DFT results

F2Ti (space group No. 225)
functional: DFT (PBEsol)
static dielectric constant: 7.7

alpha-MoCl3 (space group C2/m)
functional: PBE+U+D3
static dielectric constant: 4.8

Cl5CsHg4 (space group No. 8)
functional: r2SCAN+rVV10
static dielectric constant: 9.8

Ce2O5U (space group No. 166)
functional: PBEsol+U
static dielectric constant: 24.2

CsNiO2 (space group No. 12)
functional: PBE+U
static dielectric constant: 7.8

Lu3O6Sc (space group No. 148)
functional: HSE06 hybrid DFT
static dielectric constant: 12.1

Br6LaNa3 (space group No. 146)
functional: r2SCAN+rVV10
static dielectric constant: 6.3

Hg2INaO2 (space group No. 180)
functional: r2SCAN+rVV10
static dielectric constant: 9.3